Compound; Case; Functional; Remark; Log10 of the uptake rate on W(110) over that on SiO2 (150 °C)
bare W(110) vs. a-SiO2 (4.1 OH/nm²); "initial uptake of HfCl4 after the inhibitor CF3COOH (100 Pa; a full layer wherever it stays), precursor partial pressure 10 Pa"; transition-state theory on optB88-vdW//r2SCAN+rVV10 (no better than guessing on published processes); "r2SCAN+rVV10 missed its lab check on sticking probabilities; first steps on ideal surfaces, not a film's selectivity; one patch of a glass that a learned potential made; the slab has a lower form; this approach missed its lab check on selectivity; uptake on W(110) is rough"; -0.8